When cubic Al1 Mn1 (110) (space group No. 221) (18.5 Å thick) is calculated with DFT-r2SCAN, the electronic DOS in a window of about ±0.2 eV centered on the Fermi energy is 0.491 states/eV per atom, the spin polarization near EF is -36.25 % and the largest local magnetic moment (spin contribution) is 3.916 μB.